Calculated properties

With vdW-DF-cx, we obtain for RuCu3Al4 intermetallic (P4/mmm) a volume of 13.2 Å³/atom. With HSE06, we obtain for the iron phosphide FeP2 (I4/mcm) a formation energy of 0.35 eV/atom. Measurements on FeP2 (Pnnm) find a formation enthalpy of -42 kcal/mol (298 K). With TASK, we obtain for the silver indium telluride AgInTe2 (I-42d) a calculated smallest direct gap of 1.028 eV. Experiment gives it a smallest direct gap of 1.12 eV (300 K, absorption). With r²SCAN, we obtain for V4InC2Sb (P-6m2) a lattice constant a of 3.119 Å, a lattice constant c of 12.79 Å, a density of 7.152 g/cm³ and a mean distance to the nearest neighbour of 2.251 Å.